DFT results

According to PET-OMAD-S (machine-learned potential), MgNbO6Ta (P-421m, #113) has a cell volume per atom of 11.4 Å³/atom. At the GGA-PBE level, the (1 1 0) surface of ferroelectric sodium nitrite (film thickness 6.1 Å) shows a VBM depth below vacuum of 5.78 eV. At the HSE06@PBE level, the (0 1 0) surface of Hf2MgO5 (Cmcm, #63) (film thickness 10.4 Å) shows a calculated minimum direct energy gap of 5.199 eV. At the GGA-PBEsol level, the (11-20) surface of MoN2Ru (P63/mmc, #194) (film thickness 7.1 Å) shows a mean NN distance of 2.037 Å, a slab thickness between the outermost nuclei of 5.763 Å and a shortest interatomic distance of 1.986 Å. According to GGA-PBEsol, the (10-10) surface of InN3Sc2 (P-3m1, #164) (film thickness 11.2 Å) has an electron affinity (EA) of 3.42 eV. According to DFT-LDA, the (11-20) surface of InNiSbZn (P3m1, #156) (film thickness 8.5 Å) has a work function Φ of 4.69 eV. At the rev-vdW-DF2 level, substitutional phosphorus on the tellurium site (PTe) in palladium ditelluride (Pa-3, #205) (1 of 16 replaced) (remark: doubtful) shows a substitutional energy of 0.59 eV. According to GGA-PBEsol, the (1 0 0) surface of tetragonal zirconia (film thickness 9.1 Å) has an electron affinity (EA) of 2.28 eV. As measured, ZrO2 (phase not stated) has an electron affinity of 2.4 eV.